Computed values

crystal, system, theory, vacuum work function [eV]
CoFe4, "film, in (100) orientation,, about 11 Å thick ({211} on the underlying cubic axes)", DFT-PBEsol, 4.28